Computed values

1. rhombohedral NbB2 (niobium boride) (R-3m, No. 166): r2SCAN meta-GGA magnetic moment 0.00 Bohr magnetons per atom
2. monoclinic InSbTe3 (P21/m, No. 11): r²SCAN+rVV10 magnetic moment 0.00 Bohr magnetons per atom
3. triclinic ScTeS (P-1, No. 2): r2SCAN meta-GGA magnetic moment 0.00 Bohr magnetons per atom
4. rhombohedral HfTaCoNiSi2 (R3m, No. 160): r2SCAN meta-GGA magnetic moment 0.00 Bohr magnetons per atom
5. tetragonal LiYH4 (lithium yttrium hydride) (I41/a, No. 88): r2SCAN meta-GGA magnetic moment 0.00 Bohr magnetons per atom
6. La2AcTaNb2O12 (Cc): r2SCAN meta-GGA magnetic moment 0.00 Bohr magnetons per atom
7. half-Heusler MgAuSn (F-43m): r²SCAN+rVV10 magnetic moment 0.00 Bohr magnetons per atom
8. YZr2N3 (P-3m1): r2SCAN meta-GGA magnetic moment 0.00 Bohr magnetons per atom
9. orthorhombic Be2Ga2SnO7 (beryllium gallium tin oxide) (Cmc21, No. 36): r2SCAN meta-GGA magnetic moment 0.00 Bohr magnetons per atom
10. Y3N2F2 (R-3m): r²SCAN+D4 magnetic moment 0.00 Bohr magnetons per atom
11. triclinic GaAl(H2S)BrCl5·H2O (P1, No. 1): r2SCAN meta-GGA magnetic moment 0.00 Bohr magnetons per atom
12. TiAl4C4 (P-3m1): r2SCAN meta-GGA magnetic moment 0.00 Bohr magnetons per atom
13. Sc2ZnC (P4/nmm): r2SCAN meta-GGA magnetic moment 0.00 Bohr magnetons per atom
14. cubic Ga4GeSe4 (Pa-3, No. 205): HSEsol magnetic moment 0.00 Bohr magnetons per atom
15. triclinic AgHgZnInSeS3 (P1, No. 1): r2SCAN meta-GGA magnetic moment 0.00 Bohr magnetons per atom
16. monoclinic BiTeSe3 (P21/m, No. 11): r²SCAN+rVV10 magnetic moment 0.00 Bohr magnetons per atom
17. Sr3La2Ge2S4 (R-3m): r²SCAN+rVV10 magnetic moment 0.00 Bohr magnetons per atom
18. NbV5Si2 (P-4m2): r2SCAN meta-GGA magnetic moment 0.00 Bohr magnetons per atom
19. orthorhombic GeOsS (Pmn21, No. 31): r²SCAN+rVV10 magnetic moment 0.00 Bohr magnetons per atom
20. hexagonal Rb2KAg9Au6 intermetallic (P6/mmm, No. 191): r2SCAN meta-GGA magnetic moment 0.00 Bohr magnetons per atom
21. Ca4C (Pm-3m): r2SCAN meta-GGA magnetic moment 0.40 Bohr magnetons per atom
22. tetragonal LiTlS (lithium thallium sulfide) (P4/nmm, No. 129): DFT (PBEsol) magnetic moment 0.00 Bohr magnetons per atom
23. tetragonal TiOF2 (P4bm, No. 100): r²SCANh magnetic moment 0.00 Bohr magnetons per atom
24. Li3CaLaAu2Te2 (P4/nmm): r2SCAN meta-GGA magnetic moment 0.00 Bohr magnetons per atom
25. triclinic Rh13Al2 intermetallic (P-1, No. 2): r2SCAN meta-GGA magnetic moment 0.00 Bohr magnetons per atom
26. trigonal Ba3ZnSb2O9 (P-3m1, No. 164): r2SCAN meta-GGA magnetic moment 0.00 Bohr magnetons per atom
27. trigonal Ni2Be3Si (nickel beryllium silicide) (P-3m1, No. 164): DFT (PBEsol) magnetic moment 0.00 Bohr magnetons per atom
28. orthorhombic LaP3N6 (Pbca, No. 61): r2SCAN meta-GGA magnetic moment 0.00 Bohr magnetons per atom
29. cubic InNbO3 (indium niobium oxide) (Fd-3m, No. 227): r2SCAN meta-GGA magnetic moment 0.00 Bohr magnetons per atom
30. K2Sn6Si2B19N19(PF6)F21 (P3): HSE06 hybrid DFT magnetic moment 0.00 Bohr magnetons per atom
31. cubic YBi3O6 (yttrium bismuth oxide) (Ia-3, No. 206): HSE06 hybrid DFT magnetic moment 0.00 Bohr magnetons per atom
32. double perovskite Bi2FeCrO6: r²SCAN+U magnetic moment 0.20 Bohr magnetons per atom